anatase cell of 16 TiO2 units with 1 Zn and 2 Sb occupying Ti positions, stress-free C2 structure, lowest-energy arrangement identified by r2SCAN+rVV10 (remark: not checked against measurements) → smallest of the lattice parameters a, b and c 3.798 angstrom, intermediate lattice parameter 3.798 angstrom, longest lattice parameter 9.643 angstrom, volume per f.u. 34.78 Å3, largest displacement magnitude u_max from ideal positions 0.16 angstrom